Simulation summary

[r2SCAN+rVV10] S-on-O substitution near the interface between an amorphous HfO2 overlayer and a WS2 monolayer, d = 1.3 Å from interface 1 into a-HfO2, local coordination 3 × Hf (remark: one site in one model; a metastable level in HSE06; the same calculation in HSE06 missed its lab check): E(+1/0) − Ev, 1L-WS2 = 0.02 eV